Calculated properties

LAK on r2SCAN geometries gives an O atom (bonded to 2 In and 2 Ga; to 1 In and 2 Ga without the defect; 3.85 Å from the defect) at an O vacancy (charge 0; the missing O was bonded to 2 Ga and 1 Zn; nearest metals Ga at 1.1 Å, Zn at 2.1 Å, Ga at 2.8 Å, Ga at 3.0 Å and Ga at 3.2 Å) in amorphous InGaZnO4 (a-InGaZnO4) (remark: such values missed their lab check; a learned potential made the glass) a C_Q(¹⁷O) of -3.90 MHz.